DFT results

Within r²SCANh, Mn3Cu2Te4 in I-42m, #121 is found to have a net magnetic moment μ of 0.0 Bohr magnetons per atom.